Simulation summary

1. Co3Pt5GeSi7 [Pm]: MACE-MPA-0 (machine-learned potential) formation energy per atom -0.60 eV/atom
2. GeSiO4 [C222_1]: DFT (r2SCAN) formation energy per atom -2.37 eV/atom
3. GaAl3B2P6 [Cm]: PET-OMat-S (machine-learned potential) formation energy per atom -0.34 eV/atom
4. Hg2SeTe [Pmc2_1]: DFT-PBEsol formation energy per atom -0.19 eV/atom